* ThCr2Si2-type BaCu2S2: GW (G0W0@r2SCAN) calculated smallest direct gap 1.59 eV, calculated band gap in the presence of spin-orbit coupling 1.59 eV, calculated minimum direct band gap with spin-orbit coupling 1.59 eV; vs experiment: BaCu2S2 (α, Pnma): band gap 2.3 eV
* KLuFeS3 in Cm, #8: HSE06 calculated smallest direct gap 1.87 eV